We ran ωB97M-V/SMD//B3LYP-D4 on the second transition state in the aqueous cleavage of the Si-O bond of Si(OCH3)2(CH2CH2CH3)-OCH3 by acid hydrolysis with H3O⁺ (3 further explicit waters, etchant at 1 mol/L, associative path; at this point: Si-O breaks and H transfer) and found that its Wiberg bond index (WBI) for the Si-O bond to the departing group is 0.22, its IAO partial charge of the central Si is 1.77 e and its intrinsic atomic orbital (IAO) charge of the departing oxygen is -0.56 e. We ran DFT-r2SCAN on a Ga atom (bonded to 4 O; 2.97 Å from the defect) at interstitial H (charge -1; as H on metal; nearest metals Ga at 1.6 Å, Ga at 2.3 Å, In at 2.5 Å, Ga at 3.0 Å and Ga at 3.2 Å) in a-InGaZnO4 (cooling rate 270 K/ps) (remark: such values missed their lab check; a learned potential made the glass; usually not the lowest form at this charge) and found that its ⁷¹Ga quadrupole coupling C_Q (eQV_zz/h) is 12.1 MHz and its electric field gradient asymmetry parameter is 0.44. We ran optB88-vdW//rev-vdW-DF2 on the reaction SiH4* + Cl* → SiH3* + HCl* on the Co/Si-terminated CoSi(100) surface (remark: the same calculation in rev-vdW-DF2 missed its lab check) and found that its E_act vs. separately adsorbed reactants is 0.69 eV. When the Cl–vacancy complex in cubic palladium (Fm-3m, no. 225) is calculated with PBEsol on rescaled r2SCAN geometries (remark: not checked against measurements; run without spin, though r2SCAN would give the crystal moments), the base-10 logarithm of the number of vacancies per host atom needed to bind half of the chlorine atoms at 100 °C is -48.2, the base-10 logarithm of the number of vacancies per host atom needed to bind half of the chlorine atoms at 400 °C is -27.6 and the base-10 logarithm of the number of vacancies per host atom needed to bind half of the chlorine atoms at 800 °C is -18.1. We ran r2SCAN ΔSCF on r2SCAN+rVV10 geometries on a C atom (bonded to 3 H and Hf; one of 2 alike) of intact adsorbed HfCp2Me2 on bare Ru(0001) (coverage 0.99 per nm²) (remark: not checked against measurements; at best metastable, as a reacted form is lower; the hole is probably overscreened in this small cell; a charge-transfer final state, so the main line may lie higher) and found that its core-level C 1s binding-energy shift (relative to C bonded to 3 H and Hf in gaseous HfCp2Me2, after adding the adsorbate-free surface's work function) is 0.23 eV and its final-state (screening) part of the C 1s shift (relative to C bonded to 3 H and Hf in gaseous HfCp2Me2, after adding the adsorbate-free surface's work function) is -1.31 eV. We ran HISS on N-decorated O vacancy near the interface of amorphous HfO2 on amorphous InGaZn4O7 (1.8 Å into the amorphous InGaZn4O7 from interface 1) (remark: one site in one model; a metastable level in HSE06; the glass itself may hold the carrier; includes a wider rearrangement of the stack; its depth differs with its charge; the same calculation in HSE06 missed its lab check) and found that its E(+2/+1) − E_V, with E_V of amorphous InGaZn4O7 is 2.62 eV and its E(+1/0) − E_V, with E_V of amorphous InGaZn4O7 is 2.86 eV. When wurtzite Zn0.67Mg0.33O with Al on 12.5% of the cation sites and compensating vacancies on 6.25% of the cation sites (stress-free, one quasi-random Zn23Mg16Al6O48 cell) is calculated with DFT (LDA) (remark: not checked against measurements), the electromechanical coupling coefficient k_t² is 18.0 %. We ran r2SCAN + Landauer transport on H at the Σ11 (113)[1-10] STGB of Ir (fcc) (interstitial, 8.16 solute atoms per nm²) (remark: this method missed its lab check on pure metals' clean boundaries; may not be converged) and found that its solute contribution to the specific grain boundary resistance is 0.024 fΩ m², its Sharvin-corrected specific resistance is 0.309 fΩ m², its mean electron reflectivity is 38.6 % and its area-normalised Landauer conductance, G/A is 1.251 ×10¹⁵ S/m². When Zn incorporated on the Cu sublattice in cuprite (cuprous oxide) (in its lowest form at each charge) is calculated with DFT-HSE06 (remark: not checked against measurements), the Ω_rel for q = -1 with E_F at the valence-band maximum is 4.8 Å3, the defect relaxation volume in charge state -1 at E_F = E_CBM is 0.9 Å3, the lowest (most negative or least positive) strain derivative of the formation energy among defect orientations, (001) biaxial tension, charge state -1, Fermi level at the valence band maximum is -32 meV/%, the upper bound over defect orientations of the formation energy change per unit tensile biaxial strain in the (001) plane, charge -1, Fermi level at VBM is 1 meV/%, the strain sensitivity of the defect formation energy under [110] uniaxial tensile stress, signed minimum over orientations (q = -1, Fermi level at VBM) is -19 meV/% and the upper limit over orientations of the formation energy vs. tensile strain slope, uniaxial stress along [110], charge -1, Fermi energy at the valence band edge is 0 meV/%. We ran DFT-r2SCAN on SrAg2Ge2 (I4/mmm) (remark: not checked against measurements) and found that its G/A (ballistic) across (001) is 0.550 ×10¹⁵ S/m², its G/A (ballistic) across (100) is 0.425 ×10¹⁵ S/m², its G/A (ballistic) across (110) is 0.429 ×10¹⁵ S/m², its G/A (ballistic) across (101) is 0.447 ×10¹⁵ S/m², its G/A (ballistic) across (111) is 0.437 ×10¹⁵ S/m² and its average Sharvin conductance per unit area over all plane orientations is 0.472 ×10¹⁵ S/m². We ran r2SCAN + T-matrix and Boltzmann transport on Sb incorporated on the Zr sublattice in baddeleyite (zirconia) (charge +1, no free-carrier scattering, 1e20 defects/cm³) (remark: this method missed its lab check on dopants that give free carriers; the defect's scattering is probably a little low; the host's anharmonic force constants fit less well than usual) and found that its average rate of phonon scattering by defects at 1.5 THz from bond-stiffness changes alone is 11 ns⁻¹, its average rate of phonon scattering by defects at 2 THz from bond-stiffness changes alone is 70 ns⁻¹, its average rate of phonon scattering by defects at 3 THz from bond-stiffness changes alone is 58 ns⁻¹, its average rate of phonon scattering by defects at 4 THz from bond-stiffness changes alone is 52 ns⁻¹, its average rate of phonon scattering by defects at 6 THz from bond-stiffness changes alone is 65 ns⁻¹ and its average rate of phonon scattering by defects at 8 THz from bond-stiffness changes alone is 85 ns⁻¹. When wurtzite-type Al0.67Sc0.33N with boron substituted on 12.5% of the cation sites (stress-free, one quasi-random Al26Sc16B6N48 cell) is calculated with DFT-r2SCAN, the piezoelectrically stiffened longitudinal sound velocity along the c axis is 8.09 km s⁻¹. When an isolated pair of neutral S and Ag atoms (lowest electronic state found, relative to the separate atoms) is calculated with scalar-relativistic Hartree-Fock (remark: not checked against measurements), the two-body interaction energy at 2 Å separation is 0.136 eV and the two-body interaction energy at 2.2 Å separation is -0.841 eV. We ran PBEsol ΔSCF on r2SCAN+rVV10 geometries on a Ga atom (in C2H6Ga; bonded to 2 C, and to Ge of the surface) of reacted GaMe3 (split into C2H6Ga (on Ge) and CH3 (on Ge)) on bare Ge(100), with buckled dimers (p(2×2)) (coverage 0.78 per nm²) (remark: its lab check passed, but had no case like this; its calibration, in a metal, may not carry over; other products may be lower) and found that its Ga 2p3/2 core ionization energy (relative to the vacuum level of the surface with no adsorbate, calibrated using one experimental peak) is 1121.61 eV. We ran ωB97M-V/SMD//B3LYP-D4 on the aqueous oxidation of the Si-Ge bond of Si(GeH3)3-GeH3 (a cluster model of SiGe) by H2O2 (3 further explicit waters, etchant at 1 mol/L, multistep oxidation) (remark: this method missed its lab check) and found that its ΔG of the reactant complex vs. separated reactants (25 °C) is 28.8 kJ mol⁻¹, its relative Gibbs free energy of TS1 (Si-O bond forming and 2 H transfers, 25 °C, separated reactants set to zero) is 110.8 kJ mol⁻¹, its ΔG of the adduct intermediate with respect to the separate reactants at 25 °C is 110.2 kJ mol⁻¹, its ΔG‡ of TS2 measured from the separated reactants at 25 °C (Ge–O formation with Si–Ge and O–O scission) is 135.3 kJ mol⁻¹ and its relative Gibbs energy of the post-reaction complex (25 °C, separated reactants as zero) is -381.0 kJ mol⁻¹. We ran DFT-r2SCAN on wurtzite AlN co-doped with Ca (16.7% of cation sites) and Ti (16.7% of cation sites) ((0001) film at -1% biaxial strain, one quasi-random Al32Ca8Ti8N48 cell, single domain) (remark: not checked against measurements) and found that its piezoelectric tensor component e33 is 1.20 C/m2, its piezoelectric tensor component e31 is -0.66 C/m2, its piezoelectric tensor component e15 is -0.34 C/m2 and its effective piezoelectric stress coefficient e31,f of a clamped film is -1.19 C/m2. When the reaction Hf(MeCp)2Me(OMe) → Hf(MeCp)2(OMe)* + Me* (opening one of the surface's Si-O bonds; Hf(MeCp)2Me(OMe) = methoxo(methyl)bis(methylcyclopentadienyl)hafnium) on amorphous SiO2 with 4.1 Si-CH3 per nm² (1.45 nm² cell) is calculated with ωB97M-V//r2SCAN+rVV10 (remark: r2SCAN+rVV10 missed its lab check on barriers; a lower path may exist; may include the release of crowding strain; one patch of a glass that a learned potential made; the slab may have a lower form), the E_TS − E_IS, with the adsorbed state as initial state (IS) is 1.97 eV and the E_TS − E(separated reactants) is 1.14 eV. We ran CCSD(T)//ωB97X-D3(BJ) on the gas-phase reaction HfCpCl3 + Si(NH2)4 → Hf(NH2)Cl3 + Si(NH2)3(cyclo[CHCHCHCHCH]) (second reactant: a molecular model of an amino group; surface modeled: silicon nitride) (remark: not checked against measurements) and found that its heat of reaction ΔH at 298 K is 147.1 kJ mol⁻¹. We ran r2SCAN+rVV10 on Pb-substituted polar orthorhombic ZrO2 with Pb on 9.38% of cation sites and 4.69% of the O sites vacant to compensate it (stress-free, one quasi-random Zr29Pb3O61 cell, single domain, axis 1 the long one and 3 along the polarization as counted from fluorite) (remark: not checked against measurements) and found that its elastic constant C11 is 300 GPa, its elastic constant C22 is 282 GPa, its elastic constant C33 is 304 GPa, its elastic constant C23 is 92 GPa, its elastic constant C13 is 85 GPa and its elastic constant C12 is 104 GPa. When GeH4 adsorbed on fluorinated monoclinic HfO2(-111), with 18.3 F per nm² (coverage 0.76 per nm², intact) is calculated with r2SCAN+rVV10 (remark: the surface is metastable, as it has a lower form), the E_def(surface) is 0.12 eV, the adsorbate deformation energy is 0.03 eV, the ΔE_int of the deformed adsorbate and slab is -0.47 eV, the E_c^nl contribution to E_ads is -0.21 eV, the ΔE_ZPE on adsorption is 0.05 eV and the highest harmonic vibrational frequency of the adsorbate is 2209 cm-1. When the gas-phase dissociative ionization e⁻ + InCl(NEtMe) → InCl + NEtMe⁺ (rearranged) + 2 e⁻ is calculated with CCSD(T)//ωB97X-D3(BJ) (remark: not checked against measurements), the thermodynamic energy threshold E_thr at 0 K is 5.72 eV. We ran ωB97M-V//ωB97X-D3(BJ) on the gas-phase dissociation SiBr(NMe2)3⁻ → SiBr(NMe2)2 + NMe2⁻ (remark: not checked against measurements; the ion is at best metastable; a dipole-bound anion wouldn't show in this basis) and found that its dissociation energy (T = 0 K) is 3.06 eV. When an intermediate of the gas-phase abstraction MoO2I2 + CH3 → MoO2I + CH3I (doublet, with both the old and the new bonds) is calculated with ωB97M-V//ωB97X-D3(BJ) (remark: not checked against measurements), the enthalpy relative to the separated reactants at 298 K is -57.5 kJ mol⁻¹. We ran DFT-r2SCAN on interstitial Cr in InAl7N8 (Cm) (an ordered alloy) (remark: this charge state isn't settled) and found that its net atomic charge of Cr from Bader analysis, defect charge state +2 is 1.01 e and its net atomic charge of Cr from Bader analysis, defect charge state +1 is 0.51 e.